OH-covered α-Al$_{2}$O$_{3}$(0001), 15.3 bridging OH per nm², one impact of a neutral 25 eV Ar atom, along the normal, aimed 0.1 Å from the highest Al atom, closest distance of the line 1.63 Å to H 0.8 Å above the top and 1.67 Å to H 0.8 Å above the top, with the slab at 0 K, when the force on the projectile is greatest | r2SCAN molecular dynamics (remark: the total energy wasn't well conserved; one trajectory, not a mean) | instantaneous projectile kinetic energy: 3.29 eV
fluorinated monoclinic HfO2(-111), with 18.3 F per nm², after adding 3.1 HF per nm², one impact of a neutral 25 eV Ar atom, at the instant of maximum force on the projectile, normal incidence onto a 0 K slab, aimed 0.1 Å from the highest Hf, flight line 0.82 Å from F (1.7 Å above the top) and 0.10 Å from Hf (at the top) | r2SCAN molecular dynamics (remark: the total energy wasn't well conserved; one trajectory, not a mean) | instantaneous projectile kinetic energy: 14.65 eV
Si(100)-(2×1) surface with all dimers doubly occupied by H (one per dimer atom), one impact of a neutral 15 eV Ar atom, θ$_{i}$ = 0°, b = 1.92 Å from Si at −1.2 Å and 0.14 Å from Si at −2.5 Å relative to the top, T$_{slab}$ = 0 K, depth positive below the host's top atom and negative above | r2SCAN molecular dynamics (remark: one trajectory, not a mean) | instantaneous projectile kinetic energy (t = 1.3 fs): 15.01 eV | instantaneous projectile kinetic energy (t = 8.9 fs): 14.97 eV | instantaneous projectile kinetic energy (t = 16.6 fs): 14.81 eV | instantaneous projectile kinetic energy (t = 24.3 fs): 14.19 eV | instantaneous projectile kinetic energy (t = 32.4 fs): 12.03 eV | instantaneous projectile kinetic energy (t = 41.7 fs): 6.81 eV